First-principles data

* monoclinic ordered NiSi0.25Ge0.75 (No. 11), biaxially strained by +0.8% in the (010) plane: LDA electronic density of states near the Fermi level (within about 0.4 eV) 0.290 states/eV per atom, energy difference ΔE with respect to the unstrained lattice 0.959 meV per atom, average in-plane normal stress (+ tensile, − compressive) 1.171 GPa
* Ti2NbVSi8 (C222): LAK electronic density of states near the Fermi level (within about 0.4 eV) 0.286 states/eV per atom
* hexagonal ZrCo6Ge3Si3 (No. 187): r²SCAN electronic density of states near the Fermi level (within about 0.4 eV) 0.563 states/eV per atom
* V5B2Si T2 phase, +1% strain applied along the [110] axis: vdW-DF-cx electronic density of states near the Fermi level (within about 0.4 eV) 0.476 states/eV per atom
* cubic Ti4Co3Ni5Sn4 intermetallic (No. 215), with the lattice vectors of V4Co3Ni5Sn4: GGA-PBE (remark: doubtful: the average over energy may be far from the value at the Fermi level itself, and can even change the other way) electronic density of states near the Fermi level (within about 0.4 eV) 0.856 states/eV per atom
* trigonal W3TiSe5Te3 (No. 156): LDA electronic density of states near the Fermi level (within about 0.4 eV) 0.316 states/eV per atom
* HfSi2Ge3 (Cm): GGA-PBE electronic density of states near the Fermi level (within about 0.4 eV) 0.308 states/eV per atom
* orthorhombic ordered AuGa1.75Al0.25 (No. 38): WC electronic density of states near the Fermi level (within about 0.4 eV) 0.287 states/eV per atom
* cubic copper indium gallium sulfide (CuIn4GaS8) (No. 216), biaxially strained by +1% in the (111) plane: rev-vdW-DF2 electronic density of states near the Fermi level (within about 0.4 eV) 0.090 states/eV per atom
* trigonal hafnium oxide (Hf6O) (No. 163), +2% biaxial strain parallel to (0001), zero out-of-plane strain: GGA-PBEsol electronic density of states near the Fermi level (within about 0.4 eV) 0.620 states/eV per atom, energy difference ΔE with respect to the unstrained lattice 14.66 meV per atom, average in-plane normal stress (+ tensile, − compressive) 5.925 GPa
* PdNi2 (Immm), spins alternating (110) planes: GGA-PBEsol (remark: doubtful) electronic density of states near the Fermi level (within about 0.4 eV) 2.073 states/eV per atom
* monoclinic Sb3AlB2P6 (No. 8), with the lattice vectors of Ga3AlB2P6: GGA-PBE electronic density of states near the Fermi level (within about 0.4 eV) 0.349 states/eV per atom